Formula, Case, Theory, Remark, Result
Be-substituted m-phase Hf0.5Zr0.5O2 (P21/c) with a Be cation fraction of 3.12% and a compensating O-vacancy fraction of 1.56%, "epitaxial constraint: polar phase (111), biaxial strain -2%, orientation of lowest energy for this phase, 1 SQS, Zr16Hf15BeO63", r²SCAN+rVV10, the monoclinic phase is strongly distorted, CN_eff(O) 3.1; mean bond length around O 2.095 Å
interstitial H in a stack of amorphous Al2O3 between Ru(0001) electrodes, "3.1 Å inside the electrode from interface 1, 10.5×10¹³ per cm²", DFT-PBEsol, one site in one model; not checked against measurements, "formation energy at the metal gate Fermi level, chemical potential from H2 molecules 0.08 eV"
reactant complex of the gas-phase reaction H2O + Si(OH)3(Si(OH)3) → SiH(OH)3 + Si(OH)4, "singlet; second reactant: a molecular model of an oxygen vacancy, which is an Si-Si bond; surface modeled: silica", ωB97X-D3(BJ), -, relative entropy at 298 K and 1 bar (vs. separated reactants) -135.7 J/(mol K); sum of Hirshfeld atomic charges Σq over the fragment from reactant 1 0.04 e
interstitial H in amorphous InGaZnO4 of low density (4.75 g/cm³), "168-atom sample no. 3, Fermi level at the conduction band minimum, against ½H2", HISS, "a learned potential made the glass; the activation energy is too high, to judge by measurements", "formation plus migration energy for long-range diffusion, from the lowest-energy site, charge state +1 0.99 eV"
Ni(acac)2 precursor on hydroxylated α-Al2O3(0001) (bridging OH density 15.3 per nm²), "coverage 0.73 × 10¹⁴ cm⁻², molecular state", r²SCAN+rVV10, -, net Bader charge of the adsorbate 0.01 e; vacuum-level change caused by the adsorbate -0.03 eV
lanthanum-doped wurtzite Al0.83Sc0.17N (16.7% of cation sites), "zero pressure, one Al32Sc8La8N48 SQS", DFT-PBEsol, not checked against measurements, a-axis lattice constant 3.332 Å; cell length c 5.178 Å
Ti(NH3)I adsorbed on the N/Ti-terminated TiN(100) surface, -, rev-vdW-DF2, -, "shortest Ti-N distance (adsorbate Ti, surface N) 1.90 Å; nearest-neighbour distance from adsorbate Ti to surface Ti 2.74 Å; shortest I-Ti distance (adsorbate I, surface Ti) 3.08 Å; Ti–I bond length in the adsorbate 2.71 Å; Ti–N bond length in the adsorbate 2.22 Å; N–H bond length in the adsorbate 1.03 Å"
nitrogen-on-oxygen substitutional defect in amorphous indium-gallium-zinc oxide (In:Ga:Zn molar ratio of 2:3:1), at an O site with original bond lengths of 1.84 and 1.85 Å (Ga–O) and 2.16 Å (In–O), DFT-HSE06, "a learned potential made the glass; not checked against measurements, and a related check on crystals missed; the RPA puts such levels lower in energy; one site in one model", trap depth Ec − Et (+1/-1) 1.38 eV
gas-phase reaction InH2(NCO) → InH2 + NCO, -, ωB97M(2)//PBE0-D3(BJ), not checked against measurements, DH_298 (bond dissociation enthalpy) 401.9 kJ mol⁻¹
"Na adatom on free-standing 1H-MoS2 monolayer with a MoS_6 vacancy, one Mo removed with all six nearest S", relaxed adsorption geometry, r²SCAN+rVV10, this method missed its lab check, distance of the atom from the monolayer mid-plane 1.69 Å
gas-phase transition state [HfCl4···Si(NH2)4]‡ leading to Hf(NHSi(NH2)3)Cl3 + HCl, singlet path; second reactant: a molecular model of an amino group; surface modeled: silicon nitride, ωB97X-D3(BJ), "another of the model's groups binds in the highest saddle, which may lie too low", breaking Hf–Cl bond length 3.48 Å; MBO(Hf–Cl) for the breaking bond 0.15; breaking H–N bond length 1.73 Å; MBO(H–N) for the breaking bond 0.10; d(Hf–N) of the forming bond 2.11 Å; MBO(Hf···N) for the bond being formed 0.85
antiparallel-stacked bilayer PtSe2 (AbC CbA), "compressed along the stacking direction at 1 GPa, stacking written bottom first, anions in caps", rev-vdW-DF2, not checked against measurements; sensitive to the choice of valence shells, relative stacking energy (enthalpy) with AbC AcB set to zero 195.62 meV per unit cell; vertical separation between the closest atomic planes of neighboring layers 3.566 Å
gas-phase dissociation Ru(EtCp)Et(CO)⁻ (rearranged) → Ru(EtCp)Et⁻ + CO, -, ωB97M-V//ωB97X-D3(BJ), not checked against measurements; far from the other functionals, dissociation energy D_0 2.29 eV
gaseous RhO(acac)(CO), acac: acetylacetonate, r²SCAN-D4//ωB97X-D3(BJ), "the singlet is spin-contaminated, so the true gap may be twice this", ES − ET 31.4 kJ mol⁻¹
the gas-phase dissociative ionization e⁻ + SnClBr2 → SnClBr⁺ + Br + 2 e⁻, -, r²SCAN-D4//ωB97X-D3(BJ), not checked against measurements, thermochemical reaction threshold ΔE(0 K) 11.17 eV
"chlorinated monoclinic HfO2(-111), with 9.2 Cl per nm²", "reaction Hf(NMe2)* + 3 Cl* → Hf vacancy + HfCl3(NMe2)(g) at a top Hf atom (originally bonded to 4 O and 3 Cl), 1.31 nm² cell", rev-vdW-DF2//r²SCAN+rVV10, not checked against measurements; includes the strain of a crowded layer; may include a rearrangement of the surface, desorption energy of the etching product 1.35 eV